InGaZnO<sub>4</sub> (#10), nearest-neighbor Al<sub>Ga</sub>–Mg<sub>Zn</sub> pair, modeled as an ordered alloy | r²SCAN | binding energy E<sub>b</sub> ((Al<sub>Ga</sub>-Mg<sub>Zn</sub>)<sup>0</sup> formed from Al<sub>Ga</sub><sup>0</sup> + Mg<sub>Zn</sub><sup>0</sup>, > 0 is attractive) 0.01 eV
HfO<sub>2</sub> (#29), nearest-neighbor Sc<sub>Hf</sub>–Sc<sub>Hf</sub> pair | r²SCAN | binding energy E<sub>b</sub> ((Sc<sub>Hf</sub>-Sc<sub>Hf</sub>)<sup>0</sup> formed from Sc<sub>Hf</sub><sup>0</sup> + Sc<sub>Hf</sub><sup>0</sup>, > 0 is attractive) 0.61 eV | binding energy E<sub>b</sub> ((Sc<sub>Hf</sub>-Sc<sub>Hf</sub>)<sup>2-</sup> formed from Sc<sub>Hf</sub><sup>1-</sup> + Sc<sub>Hf</sub><sup>1-</sup>, > 0 is attractive) -0.16 eV
α-quartz SiO2 (P3221), C on O's site next to interstitial F | r²SCAN (remark: C_O–F_i(-3) can rearrange into a lower defect; C_O–F_i(-3) may not be converged; C_O–F_i can rearrange into a lower defect; F_i can rearrange into a lower defect) | binding energy E<sub>b</sub> ((C<sub>O</sub>-F<sub>i</sub>)<sup>3-</sup> formed from C<sub>O</sub><sup>2-</sup> + F<sub>i</sub><sup>1-</sup>, > 0 is attractive) -0.88 eV
α-Al<sub>2</sub>O<sub>3</sub>, nearest-neighbor Ge<sub>Al</sub>–H<sub>i</sub> pair | HSE06 | binding energy E<sub>b</sub> (Fermi energy at the valence band edge, > 0 is attractive) -0.42 eV | binding energy E<sub>b</sub> (Fermi energy at mid-gap, > 0 is attractive) -0.42 eV | binding energy E<sub>b</sub> (neutral pair from neutral constituents, > 0 is attractive) 2.43 eV
hexagonal La<sub>2</sub>O<sub>3</sub>, nearest-neighbor Al<sub>La</sub>–O<sub>i</sub> pair | HSE06 | binding energy E<sub>b</sub> ((Al<sub>La</sub>-O<sub>i</sub>)<sup>1+</sup> formed from Al<sub>La</sub><sup>1+</sup> + O<sub>i</sub><sup>0</sup>, > 0 is attractive) 0.32 eV | binding energy E<sub>b</sub> ((Al<sub>La</sub>-O<sub>i</sub>)<sup>0</sup> formed from Al<sub>La</sub><sup>0</sup> + O<sub>i</sub><sup>0</sup>, > 0 is attractive) -0.06 eV | binding energy E<sub>b</sub> ((Al<sub>La</sub>-O<sub>i</sub>)<sup>2-</sup> formed from Al<sub>La</sub><sup>0</sup> + O<sub>i</sub><sup>2-</sup>, > 0 is attractive) 0.54 eV
tetragonal rutile SnO<sub>2</sub>, nearest-neighbor F<sub>O</sub>–V<sub>Sn</sub> pair | HSE06 (remark: F_O–v_Sn can rearrange into a lower defect; v_Sn(-4) may not be converged; v_Sn can rearrange into a lower defect) | binding energy E<sub>b</sub> (Fermi energy at the conduction band edge, > 0 is attractive) 2.77 eV
monoclinic ZrO<sub>2</sub> (#14), nearest-neighbor C<sub>O</sub>–Ta<sub>Zr</sub> pair | HSE06 | binding energy E<sub>b</sub> (Fermi energy at mid-gap, > 0 is attractive) -0.13 eV | binding energy E<sub>b</sub> (Fermi energy at the conduction band edge, > 0 is attractive) 0.41 eV | binding energy E<sub>b</sub> (neutral pair from neutral constituents, > 0 is attractive) 2.37 eV
zircon-type HfSiO<sub>4</sub>, nearest-neighbor N<sub>O</sub>–Si<sub>Hf</sub> pair | PBE0 (remark: N_O–Si_Hf(+5) may not be converged; N_O(+5) may not be converged; the host may rearrange around N_O(+5)) | binding energy E<sub>b</sub> ((N<sub>O</sub>-Si<sub>Hf</sub>)<sup>5+</sup> formed from N<sub>O</sub><sup>5+</sup> + Si<sub>Hf</sub><sup>0</sup>, > 0 is attractive) 3.35 eV
HfZrO4 (Pc), Al on Hf's site next to Si on Hf's site, an ordered alloy | HSE06 (remark: some electrons of Al_Hf–Si_Hf(-3) may be the host's own; some electrons of Si_Hf(-2) may be the host's own) | binding energy E<sub>b</sub> ((Al<sub>Hf</sub>-Si<sub>Hf</sub>)<sup>3-</sup> formed from Al<sub>Hf</sub><sup>1-</sup> + Si<sub>Hf</sub><sup>2-</sup>, > 0 is attractive) 0.53 eV
4H-SiC, nearest-neighbor Al<sub>Si</sub>–V<sub>Si</sub> pair | r²SCAN (remark: Al_Si–v_Si can rearrange into a lower defect; v_Si can rearrange into a lower defect) | binding energy E<sub>b</sub> ((Al<sub>Si</sub>-V<sub>Si</sub>)<sup>2-</sup> formed from Al<sub>Si</sub><sup>1-</sup> + V<sub>Si</sub><sup>1-</sup>, > 0 is attractive) -0.54 eV | binding energy E<sub>b</sub> ((Al<sub>Si</sub>-V<sub>Si</sub>)<sup>3-</sup> formed from Al<sub>Si</sub><sup>1-</sup> + V<sub>Si</sub><sup>2-</sup>, > 0 is attractive) -0.83 eV
AlN, nearest-neighbor Be<sub>Al</sub>–Be<sub>Al</sub> pair | PBE0 | binding energy E<sub>b</sub> ((Be<sub>Al</sub>-Be<sub>Al</sub>)<sup>1-</sup> formed from Be<sub>Al</sub><sup>1-</sup> + Be<sub>Al</sub><sup>0</sup>, > 0 is attractive) 0.28 eV | binding energy E<sub>b</sub> ((Be<sub>Al</sub>-Be<sub>Al</sub>)<sup>2-</sup> formed from Be<sub>Al</sub><sup>1-</sup> + Be<sub>Al</sub><sup>1-</sup>, > 0 is attractive) -0.60 eV
quartz-type GeO<sub>2</sub>, nearest-neighbor N<sub>O</sub>–Si<sub>Ge</sub> pair | PBE0 (remark: the host may rearrange around N_O–Si_Ge(+2); the host may rearrange around N_O(+2)) | binding energy E<sub>b</sub> ((N<sub>O</sub>-Si<sub>Ge</sub>)<sup>2+</sup> formed from N<sub>O</sub><sup>2+</sup> + Si<sub>Ge</sub><sup>0</sup>, > 0 is attractive) -0.17 eV